Ca2CoCuN2 [Pmmm, No. 47], Ir(Co) defect, 1 of 4 replaced; PET-OMat-S (machine-learned potential); energy of substitution: -0.1 eV
Y4In2O [P21/m], C substituting for O, 1 in 4; PBEsol; energy of substitution: 6.3 eV